Computed values

Nb (space group Im-3m), free-standing (100) slab, 2.99 nm thick,, 18 monolayers by PBEsol on rescaled r2SCAN geometries → N(E_F) 1.29 states/(eV atom)
Si(001)-(2×1) with spectator H adatoms and a single C atom in the closest equivalent top-layer site without a direct bond to the reaction site, reaction Cl* + H* → HCl(g) (recombinative desorption) at the two atoms of one dimer (Si-Cl and Si-H), in-plane supercell area 2.36 nm² by transition-state theory on HSE06-D3(BJ)//r2SCAN+rVV10 (remark: r2SCAN+rVV10 missed its lab check on barriers; the products lie above the transition state; the saddle may be that of another motion) → base-10 logarithm of the barrier-crossing rate constant in s⁻¹ at 400 °C -6.1, base-10 logarithm of the barrier-crossing rate constant in s⁻¹ at 600 °C -1.5, base-10 logarithm of the barrier-crossing rate constant in s⁻¹ at 800 °C 1.4, base-10 logarithm of the barrier-crossing rate constant in s⁻¹ at 1000 °C 3.3
substitutional F at the O site in a-InGaZnO with In:Ga:Zn = 1:3:2, replacing O that had bonds to Ga (1.85 Å), In (2.06 and 2.12 Å) and Zn (2.47 Å), n-type limit (E_F at CBM), ½F2 and ½O2 reservoirs by DD-PBE0 (remark: a learned potential made the glass; not checked against measurements; one site in one model) → formation energy at charge +1 0.29 eV
gas-phase dissociation Sn(SiMe3)Cl3⁻ → Sn(SiMe3)Cl2⁻ + Cl by ωB97M-V//ωB97X-D3(BJ) (remark: not checked against measurements) → dissociation energy at 0 K 2.50 eV
the reaction Al(N(CH3)2)2* → Al(N(CH3)2)* + N(CH3)2* on Al-terminated γ-TiAl(110) by harmonic transition-state theory on r2SCAN+rVV10//rev-vdW-DF2 (remark: the same calculation in rev-vdW-DF2 missed its lab check on barriers; the slab's lower magnetic state isn't used) → 200 °C forward rate constant, log10(k/s⁻¹) 1.4, 300 °C forward rate constant, log10(k/s⁻¹) 3.7, 400 °C forward rate constant, log10(k/s⁻¹) 5.3, log10 k_b (s⁻¹ per site, unit coverages) at 300 °C 9.7
a-SiO2 with 4.1 F/nm², reaction RuO4 → RuO4* (with its Ru=O added across a bond of the surface's Si, which opens), in-plane cell area 1.45 nm² by r2SCAN+rVV10 (remark: not checked against measurements; one patch of a glass that a learned potential made; the product is barely a minimum; the slab has a lower form) → energy of the adsorbed products relative to the separated reactants 0.51 eV
monoclinic ZrO2 (space group P2_1/c), oxygen-site tellurium, 4-fold Zr-coordinated O site, mean distance 2.21 Å, total magnetic moment 1 μB for q = +3 and 0 μB for q = +2, metastable configuration for q = +2 by r2SCAN (remark: it has rearranged away from the named sites; one charge is never the lowest (negative U); such barriers missed their lab check, and real ones can be far lower) → electron capture barrier from Marcus theory (initial charge state +3) 0.37 eV
hydroxylated wurtzite ZnO(0001) with 5.6×10¹⁴ cm⁻² bridging OH groups, reaction O-H* + SiH2Cl2 → O-SiH2Cl* + HCl (first ligand exchange), in-plane supercell area 1.08 nm² by HSE06-D3(BJ)//r2SCAN+rVV10 (remark: not checked against measurements; other bonds change too; the polar slab has an unscreened field) → energy of reaction between isolated reactants and isolated products -0.68 eV